Calculated properties

formula & case & theory & remark & result \\
\hline
elementary step *SiF2I → *SiF2 + *I on tetragonal-phase MoSi2(110) with mixed Mo/Si termination & - & r2SCAN+rVV10//rev-vdW-DF2 & the same calculation in rev-vdW-DF2 missed its lab check; no saddle, and the path may rise further; the top lies below the separated reactants or products & proposed-path barrier height above the adsorbed initial state 0.05 eV \\
reaction MoO2(acac)2* → MoO2(acac)* + acac* on Mo(321) & acac: acetylacetonate & rev-vdW-DF2 & this method missed its lab check; the barrier may be far too high, as the path may not begin at the reactant's lowest pose; no saddle, as the path falls straight to the products & proposed-path barrier height above the adsorbed initial state 0.45 eV; maximum energy along the proposed reaction path, relative to the gas-phase reactant -6.72 eV \\
Al(CH3)2Cl2* → Al(CH3)2Cl* + Cl* on η2-CuAl(001) (Al/Cu-terminated, axis convention b < c < a) & - & optB88-vdW//rev-vdW-DF2 & the same calculation in rev-vdW-DF2 missed its lab check; no saddle, as the path falls straight to the products & proposed-path barrier height above the adsorbed initial state 0.01 eV \\
the reaction ScBr3* → ScBr2* + Br* on Al/Sc-terminated Al3Sc(111) precovered with 10.3 H per nm² & 1.16 nm² cell & rev-vdW-DF2 & this method missed its lab check on clean surfaces' barriers; the barrier may be too high, as the path starts above the reactants' lowest state; no saddle was found on the path & proposed-path barrier height above the adsorbed initial state 1.02 eV; maximum energy along the proposed reaction path, relative to the gas-phase reactant -1.56 eV; ΔE_max of the proposed path (covered − clean surface, gas-phase reference) 0.86 eV \\
reaction AlH3(N(CH3)3)* → AlH2(N(CH3)3)* + H* on Al-terminated Al3Ta(110) precovered with 17.9 Ta per nm² & 1.4 nm² cell & rev-vdW-DF2 & this method missed its lab check on clean surfaces' barriers; a bond is so stretched that an adsorbate may be little more than its pieces; an adsorbed state may be short-lived; it may split as it lands; no saddle, as the path falls straight to the products & proposed-path barrier height above the adsorbed initial state 0.10 eV \\
decomposition of adsorbed SiH3SiHSiH3 to adsorbed SiH3SiH and adsorbed SiH3 on Si/Ti-terminated Ti5Si3(0001) & - & RPBE//rev-vdW-DF2 & the program warned about an electronic state; the barrier may be far too high, as the top wasn't joined to the reactant; no saddle, as the path falls straight to the products & proposed-path barrier height above the adsorbed initial state 0.55 eV \\
the reaction Al(C2H5)(acac)* → Al(acac)* + C2H5* on Al-terminated NiAl(100) & acac: acetylacetonate & r2SCAN+rVV10//rev-vdW-DF2 & the same calculation in rev-vdW-DF2 missed its lab check; the barrier may be far too high, as the top wasn't joined to the reactant; no saddle, as the path falls straight to the products & proposed-path barrier height above the adsorbed initial state 1.22 eV \\
Nb(CH3)3Cl2* → Nb(CH3)3Cl* + Cl* step on Si-terminated NbSi2(10-12) at a CH3 precoverage of 6.5 nm⁻² & 1.53 nm² cell & optB88-vdW//rev-vdW-DF2 & the same calculation in rev-vdW-DF2 missed its lab check on clean surfaces' barriers; the surface itself rearranges; the barrier may be far too high, as the path may not begin at the reactant's lowest pose; the layer rearranges into a higher form than its reference, and a lower one may exist; may include a further rebuilding of the surface; no saddle was found on the path & proposed-path barrier height above the adsorbed initial state 2.02 eV \\
reaction Al(CH3)2Cl* → Al(CH3)Cl* + CH3* on Al-terminated γ-TiAl(110) precovered with 3.7 CH3CH(CH3)O per nm² & 1.37 nm² cell & optB88-vdW//rev-vdW-DF2 & the same calculation in rev-vdW-DF2 missed its lab check on clean surfaces' barriers; an adsorbed state may be short-lived; the layer rearranges into a higher form than its reference, and a lower one may exist; the search may have missed a lower arrangement of the layer; no saddle, as the path falls straight to the products & proposed-path barrier height above the adsorbed initial state 0.29 eV \\
the reaction Ru(CH3C(O)CHC(CH2)O)(acac)(CO)2* → Ru(acac)(CO)2* + CH3C(O)CHC(CH2)O* on Ru(0001) & acac: acetylacetonate & r2SCAN+rVV10//rev-vdW-DF2 & the same calculation in rev-vdW-DF2 missed its lab check; the barrier may be far too high, as the top wasn't joined to the reactant; no saddle, as the path falls straight to the products & proposed-path barrier height above the adsorbed initial state 0.58 eV \\
the reaction AlH2(Cp)* → AlH2* + (Cp)* on Al-terminated Ni2Al3(10-11) & - & r2SCAN+rVV10//rev-vdW-DF2 & the same calculation in rev-vdW-DF2 missed its lab check; an adsorbate's ring lies on the surface, and has nearly left its metal; an earlier saddle may be higher; no saddle was found on the path & proposed-path barrier height above the adsorbed initial state 0.36 eV \\
the reaction Al(CH3CH(CH2)CH3)2(CH3O)* → Al(CH3CH(CH2)CH3)(CH3O)* + CH3CH(CH2)CH3* on Al-terminated D023-ZrAl3(110) & - & optB88-vdW//rev-vdW-DF2 & the same calculation in rev-vdW-DF2 missed its lab check; no saddle, as the path falls straight to the products; the top lies below the separated reactants or products & proposed-path barrier height above the adsorbed initial state -0.05 eV; maximum energy along the proposed reaction path, relative to the gas-phase reactant -2.31 eV \\
elementary step Al(CH3CH(CH2)CH3)2(EtCp)(ads) → Al(CH3CH(CH2)CH3)2(ads) + EtCp(ads) on RuAl(100) (Al termination) & - & RPBE//rev-vdW-DF2 & an adsorbate's ring lies on the surface, and has nearly left its metal; no saddle, and the path may rise further & proposed-path barrier height above the adsorbed initial state 0.06 eV \\
elementary step SiH3N(CH3)2* → N(CH3)2* + SiH3* on the Si-terminated C54-TiSi2(111) slab bearing 8.8 CH3 species per nm² & 1.36 nm² cell & rev-vdW-DF2 & this method missed its lab check on clean surfaces' barriers; the surface itself rearranges; an adsorbed state may be short-lived; it may split as it lands; the barrier may be far too high, as the path may not begin at the reactant's lowest pose; the layer rearranges into a higher form than its reference, and a lower one may exist; may include a further rebuilding of the surface; the barrier may be far too high, as the top wasn't joined to the reactant; no saddle, as the path falls straight to the products & proposed-path barrier height above the adsorbed initial state 2.13 eV \\
reaction Al(C2H5)3* → Al(C2H5)2* + C2H5* on Al-terminated θ-CuAl2(001) precovered with 1.1 iPr-amd per nm² & 1.83 nm² cell, iPr-amd: N,N'-diisopropylacetamidinate & optB88-vdW//rev-vdW-DF2 & the same calculation in rev-vdW-DF2 missed its lab check on clean surfaces' barriers; the surface itself rearranges; the layer rearranges into a higher form than its reference, and a lower one may exist; no saddle was found on the path & proposed-path barrier height above the adsorbed initial state 0.07 eV \\
Al(CH3)2Cl* → Al(CH3)2* + Cl* on Al/Ir-terminated IrAl(110) with 2.9 preadsorbed PF3 per nm² & 1.02 nm² cell & optB88-vdW//rev-vdW-DF2 & the same calculation in rev-vdW-DF2 missed its lab check on clean surfaces' barriers; a bond is so stretched that an adsorbate may be little more than its pieces; it may split as it lands; no saddle was found on the path & proposed-path barrier height above the adsorbed initial state 0.38 eV \\
SiH3N(CH3)2* → SiH2N(CH3)2* + H* step on Si-terminated TaSi2(10-12) at a N(CH3)2 precoverage of 3.9 nm⁻² & 1.53 nm² cell & optB88-vdW//rev-vdW-DF2 & the same calculation in rev-vdW-DF2 missed its lab check on clean surfaces' barriers; an adsorbed state may be short-lived; it may split as it lands; the layer rearranges into a higher form than its reference, and a lower one may exist; no saddle, as the path falls straight to the products & proposed-path barrier height above the adsorbed initial state 0.21 eV \\